{"formula": "decomposition of surface-bound MoO2Br2 to surface-bound MoO2Br and Br on Mo(321) with 7.2 coadsorbed CH3 per nm²", "case": "1.11 nm² cell", "xc": "rev-vdW-DF2", "remark": "the layer rearranges into a higher form than its reference, and a lower one may exist; the search may have missed a lower arrangement of the layer; further bonds break past the saddle", "TS Mo···Br distance (bond cleavage) [angstrom]": 3.23, "ν‡ (magnitude of the imaginary frequency, fixed slab) [1/cm]": 154, "q_ads(TS), net Bader charge [e]": -2.29, "ZPE correction to the forward barrier [eV]": -0.02}